Simulation summary

DFT-HSE06 run on LiCuS in Cmcm finished: computed bandgap energy = 2.14 eV; vs experiment: LiCuS (phase not stated): optical gap 2.0 eV (indirect transition assumed, sputtered film, optical transmission and reflection)
SG4 run on CuAlTe2 in Pmn21 finished: enthalpy of formation = -0.18 eV per atom
SevenNet-0 (machine-learned potential) run on ZrWGe2Si2 in C2/m, at 2.5 GPa finished: V/N = 15.7 Å³ per atom
DFT-PBEsol run on chalcopyrite cadmium silicon arsenide in I-42d, #122, -2% [001] uniaxial strain finished: computed minimum direct band gap = 0.579 eV; vs experiment: unstrained CdSiAs2 (chalcopyrite, I-42d): band gap 1.55 eV (at Γ)